FeB-type TiSi (Pnma) by optB88-vdW => density of states N(E) averaged over approximately EF ± 0.4 eV 0.424 states/eV per atom
Mg3Y2CuAu (Amm2) by DFT-r2SCAN => density of states N(E) averaged over approximately EF ± 0.4 eV 0.594 states/eV per atom, enthalpy of mixing ΔH_mix from the Cmmm end members Mg3Y2Cu2 and Mg3Y2Au2 -3.103 meV per atom
Rb2Mo3As3 (P-6m2) by N12 => density of states N(E) averaged over approximately EF ± 0.4 eV 0.549 states/eV per atom
ordered SrZnGe0.5Sn0.5 (P-6m2), Si_Ge center, sublattice concentration 1/4 by SOGGA => density of states N(E) averaged over approximately EF ± 0.4 eV 0.322 states/eV per atom
V6RhCu (Pm-3), Vac_Rh^{0} center, calculated in a cell of 32 atoms by TM => density of states N(E) averaged over approximately EF ± 0.4 eV 1.187 states/eV per atom
RhCuSe4 (P2/m) by DFT-r2SCAN => density of states N(E) averaged over approximately EF ± 0.4 eV 0.227 states/eV per atom
Sr2Pt3Sn (R-3m), H_i^{0} center, calculated in a cell of 24 atoms by DFT-HSE06 => density of states N(E) averaged over approximately EF ± 0.4 eV 0.348 states/eV per atom
CaYZn4 (Immm), Y_i^{0} center, calculated in a cell of 24 atoms by GAM => density of states N(E) averaged over approximately EF ± 0.4 eV 0.653 states/eV per atom
YZnGa (P63mc), Au_Zn center, sublattice concentration 1/8 by DFT-PBEsol => density of states N(E) averaged over approximately EF ± 0.4 eV 0.340 states/eV per atom
Ca2Pd3AgSb4 (C222), Li_Pd center (5-fold site), sublattice concentration 1/9 by DFT-HSE06 => density of states N(E) averaged over approximately EF ± 0.4 eV 0.339 states/eV per atom
Pd9AgSn2 (P4/mmm), Cu_Pd center (site 2 of 4), sublattice concentration 1/18 by DFT-HSE06 => density of states N(E) averaged over approximately EF ± 0.4 eV 0.426 states/eV per atom
Sn3Ge2Si7 (Cm), Al_Sn center (next to 3 Si and 1 Sn), 11.1% Al substitution by MS-B86bl => density of states N(E) averaged over approximately EF ± 0.4 eV 0.057 states/eV per atom